## ScFe2Si2 (space group Pbcm), (011) surface
r2SCAN results
surface formation energy: 1.89 J/m^2

## Ta2V3Si (space group P63/mmc, No. 194), (10-10) surface
r2SCAN results
surface formation energy: 2.64 J/m^2

## Sm4RhIn (space group F-43m, No. 216), (3 3 1) surface
r2SCAN results
surface formation energy: 1.10 J/m^2

## Y2SiTe (space group R-3m, No. 166), (10-14) surface
r2SCAN results
surface formation energy: 0.68 J/m^2

## Th5Rh2 (space group C2/c), (110) surface
r2SCAN results
surface formation energy: 1.29 J/m^2

## Cu2HgGeTe3S (space group Cm, No. 8), (0 1 0) surface
r²SCAN+rVV10 results
surface formation energy: 0.51 J/m^2

## Hf3SiO8 (space group I-42m), (112) surface
r²SCAN+rVV10 results
surface formation energy: 1.90 J/m^2

## YNb6Sn6 (space group P6/mmm), (10-10) surface
r2SCAN results
surface formation energy: 1.67 J/m^2

## ZrTi2Ni (space group Cmcm, No. 63), (1 0 0) surface, non-spin-polarized
r2SCAN results
surface formation energy: 2.11 J/m^2

## Sc2SnTe4 (space group C2/m, No. 12), (4 0 -1) surface
r²SCAN+rVV10 results
surface formation energy: 0.35 J/m^2

## Nd2Ta3Si4 (space group P21/c, No. 14), (1 1 0) surface
r2SCAN results
surface formation energy: 1.84 J/m^2

## Li2Pr2Cu15 (space group R-3m, No. 166), (12-32) surface
r2SCAN results
surface formation energy: 1.33 J/m^2

## Y2HgTe (space group Cmcm), (010) surface
r2SCAN results
surface formation energy: 0.35 J/m^2

## NaMg(SO4)F·2H2O (space group P21/m, No. 11), (1 0 2) surface
r2SCAN results
surface formation energy: 0.36 J/m^2

## Cu2SiTe2Se (space group Cc, No. 9), (0 2 1) surface
r²SCAN+rVV10 results
remark: may be polar
surface formation energy: 0.49 J/m^2

## Zr5AlSn2 (space group I4/mcm, No. 140), (0 0 1) surface
r2SCAN results
surface formation energy: 1.61 J/m^2

## Cu2ZnSiTe2S2 (space group C2), (110) surface
r²SCAN+rVV10 results
surface formation energy: 0.46 J/m^2

## Cu2CdSnSeS3 (space group Cm, No. 8), (0 0 1) surface
r²SCAN+rVV10 results
remark: may be polar
surface formation energy: 1.08 J/m^2

## In4GeSb2Te (space group I-42m), (110) surface
r²SCAN+rVV10 results
surface formation energy: 0.56 J/m^2

## FeCo4Ga (space group P3m1, No. 156), (01-11) surface
r2SCAN results
surface formation energy: 2.34 J/m^2

## Tb5Te6 (space group C2/m), (20-1) surface
r²SCAN+rVV10 results
surface formation energy: 0.60 J/m^2

## α-PbO2-type stannic oxide, (0 2 1) surface
r2SCAN results
surface formation energy: 1.55 J/m^2

## ε-titanium monoxide, (11-22) surface
r2SCAN results
surface formation energy: 1.82 J/m^2

## ZrPt8 (space group I4/mmm, No. 139), (3 0 1) surface
r2SCAN results
surface formation energy: 1.81 J/m^2